Computed values

DFT (r2SCAN) predicts that In on Ti's site in amorphous Ti35Al15N50 (mean over sites) (remark: not checked against measurements; a learned potential made the glass) has a substitution energy with bulk In and bulk Ti as reference states of 3.63 eV.

rev-vdW-DF2 predicts that Pd substituting for one Ni atom at a depth of 1.6 Å in Ni/Si-terminated NiSi(010) (axes b < a < c) (remark: this method missed its lab check on pure metals) has a substitution energy of Pd for Ni relative to solid Pd and ferromagnetic bulk Ni of 0.23 eV and a solute segregation energy (zero at the corresponding site 5.0 Å deep, negative where this site is more stable) of 0.01 eV.

DFT (r2SCAN) gives Li at an W site in a-W50Si20N30 (mean over sites) (remark: not checked against measurements; a learned potential made the glass) a substitution energy with bulk Li and bulk W as reference states of -0.17 eV.

rev-vdW-DF2 gives stepped Rh(211) with one Rh atom at a depth of 0.7 Å replaced by Pd (remark: this method missed its lab check on pure metals) an E_sub (Pd replacing Rh, solid Pd and Rh as references) of -0.10 eV and a solute segregation energy (zero at the corresponding site 4.5 Å deep, negative where this site is more stable) of -0.40 eV.

BEEF-vdW on rescaled rev-vdW-DF2 geometries gives substitutional W on one Al site 5.7 Å below the Al-terminated NiAl(100) surface (remark: the same calculation in rev-vdW-DF2 missed its lab check on pure metals; the clean slab may be magnetic) an E_sub (W replacing Al, solid W and Al as references) of 2.55 eV.

r2SCAN+rVV10 on rescaled rev-vdW-DF2 geometries gives H substituting for one Mo atom in the first layer of the Mo(110) surface (H sits at the side of the vacancy, whose formation is included) (remark: the same calculation in rev-vdW-DF2 missed its lab check on pure metals; metastable, as the impurity lies lower away from the site) a substitution energy E_sub, H on Mo site, μ_H = ½ μ(H2, gas), μ_Mo = μ(bulk Mo) of 0.91 eV and a solute segregation energy (zero at the corresponding site 4.4 Å deep, negative where this site is more stable) of -1.80 eV.

r2SCAN+rVV10 on rescaled rev-vdW-DF2 geometries gives Br substituted for one N atom 2.4 Å below the N-terminated ε-TaN(10-11) surface (remark: the same calculation in rev-vdW-DF2 missed its lab check on pure metals; metastable, as the impurity lies over 1 eV lower away from the site) a substitution energy of Br for N, Br from gaseous HBr minus ½ H2, N returned to gaseous NH3 minus 3/2 H2 of 7.52 eV and a solute segregation energy (zero at the corresponding site 4.8 Å deep, negative where this site is more stable) of -0.36 eV.

r2SCAN+rVV10 on rescaled rev-vdW-DF2 geometries gives Hf substituted for a single top-layer Ti atom at the Si/Ti-terminated (131) face of C54-structured TiSi2 (axes a < b < c) (remark: the same calculation in rev-vdW-DF2 missed its lab check on pure metals) an E_sub (Hf replacing Ti, solid Hf and Ti as references) of 0.15 eV and a solute segregation energy (zero at the corresponding site 4.6 Å deep, negative where this site is more stable) of -0.20 eV.